Simulation summary

a mean-field microkinetic model on r2SCAN+rVV10//rev-vdW-DF2 (worse than guessing on published processes) predicts that thermal ALD of CoSi2 on Co/Si-terminated CoSi2(110) from Co(acac)2, then SiH3N(CH3)2 (doses: 10 Pa for 2 s then 100 Pa for 10 s, with 5 s purges, acac: acetylacetonate) (remark: this model missed its lab check; the model has no sink for the precursor's carbon, so any that stays limits growth; the precursor may be bound too weakly, as this method favours another spin; saturation is unsure, as dense layers rebuild the surface; no growth of CoSi2, with solid C favoured; that may be false, as this functional puts deposition too far uphill) has a net Co growth per cycle at 100 °C of 0.00 atoms/nm², a net Si growth per cycle at 100 °C of 0.00 atoms/nm², a net Co growth per cycle at 200 °C of 0.00 atoms/nm², a net Si growth per cycle at 200 °C of 0.00 atoms/nm², a net Co growth per cycle at 300 °C of 0.00 atoms/nm² and a net Si growth per cycle at 300 °C of 0.00 atoms/nm². a mean-field microkinetic model on RPBE//rev-vdW-DF2 (worse than guessing on published processes) gives thermal ALD of Co on Co(0001) from Co(tmeda)Cl2, then H2O (doses: 10 Pa for 2 s then 100 Pa for 10 s, with 5 s purges, tmeda: tetramethylethylenediamine) (remark: this model missed its lab check; the model has no sink for the precursor's carbon, so any that stays limits growth; no growth of Co, with solid Co3O4 favoured; that may be false, as this functional puts deposition too far uphill) a net Co growth per cycle at 400 °C of 0.00 atoms/nm².